orthorhombic Ti3Nb3Si4 [#38]
functional: HSE12s
density of states within about 0.4 eV of the Fermi level: 0.273 states/eV per atom